SiBr3N(CH3)2* → N(CH3)2* + SiBr3* on Si-terminated C54-TiSi2(111) / rev-vdW-DF2 (remark: not checked against measurements) / ΔE_r (each adsorbed species calculated separately): -0.73 eV
otherwise H-covered 4H-SiC(0001) with bilayer steps, reaction Cl* + H* → HCl(g) (recombinative desorption) at two neighbouring atoms of a step's edge (C-Cl and C-H), 2.62 nm² cell / rev-vdW-DF2//r²SCAN+rVV10 (remark: not checked against measurements) / energy change of reaction, final state = separated products: 3.14 eV
a-Si3N4 surface bearing 4.3 NH2 groups and 4.3 NH groups per nm², reaction [CHO2]* + Ru(tmm)(CO)3 → [CHO2]Ru(tmm)(CO)2* + CO (Ru(tmm)(CO)3 = tricarbonyl(trimethylenemethane)ruthenium) at a full inhibitor layer of HCOOH (bound by HCOOH + NH2* → CHO2* + NH3; 4.3 per nm²), 1.16 nm² cell / HSE06-D3(BJ)//r²SCAN+rVV10 (remark: not checked against measurements; its edge-sharing tetrahedra may be unusually reactive; one patch of a glass that a learned potential made; the slab has a lower form) / reaction energy with the products still adsorbed, referenced to the separated reactants: 0.66 eV / overall reaction energy, separated reactants to separated products: 0.91 eV
the reaction CH2C(CH)O* + O* → CHC(CH)O* + OH* on Ru(10-15) / RPBE//rev-vdW-DF2 (remark: not checked against measurements) / ΔE_r (each adsorbed species calculated separately): 0.52 eV
reaction Ni(iPr-dad)2* → Ni(CH3CH(CH3)NCHCHNC(CH3)CH3)(iPr-dad)* + H* on Ni/Si-terminated NiSi(111) precovered with 13.0 Si per nm², 1.54 nm² cell, iPr-dad: 1,4-diisopropyl-1,4-diazabutadiene / RPBE//rev-vdW-DF2 (remark: this method puts whole depositions too far uphill; the surface itself rearranges; the search may have missed a lower arrangement of the layer) / ΔE_r (each adsorbed species calculated separately): -0.72 eV
Nb(110) with 3.3 Cl per nm² on its terrace, etch step *NbCl3 + *Cl → NbCl4(g) (the Nb is an adatom, and takes Cl from the terrace), 1.23 nm² cell / rev-vdW-DF2//r²SCAN+rVV10 (remark: not checked against measurements) / reaction energy with the products still adsorbed: 0.16 eV
reaction of adsorbed TiBr with adsorbed H to give adsorbed Ti and adsorbed HBr on the Al-terminated (110) surface of Al3Ti / optB88-vdW//rev-vdW-DF2 (remark: this method puts whole depositions too far uphill; the program warned about an electronic state) / ΔE_r (each adsorbed species calculated separately): 2.30 eV
hydroxylated (101) face of α-cristobalite (SiO2) bearing 4.9 Q³ silanols per nm², etch step (*O)Si(CH3)3 + HF(g) + NH3(g) → *OH + NH3(g) + SiF(CH3)3(g) (HF breaking the last Si-O back bond, with NH3 as the proton's relay), 1.63 nm² cell / RPBE//r²SCAN+rVV10 (remark: not checked against measurements; other bonds change too) / overall reaction energy (isolated reactants to isolated products): -0.53 eV / energy of the adsorbed products relative to the separated reactants: -0.65 eV / ΔE for desorbing both volatile reaction products: 0.12 eV